First-principles data

Q: What does DD-PBE0 on HSE06 geometries give for the lithium-magnesium pair (Li_Al–Mg_Al) in wurtzite AlN (charge 0, spin 3/2, about Cs symmetry, nucleus: Al with 4 N at 1.86 to 1.89 Å, 1.86 Å from the atom with the most spin, mean of 2 alike)?
A: The e²qQ/h of ²⁷Al is 2.13 MHz and the Voronoi atomic spin population ρ is -0.001 electrons.